DFT results

According to DFT (LDA), GeO4Si (No. 150) (P321 order with 25% unlike pairs) has a calculated bandgap energy of 3.81 eV.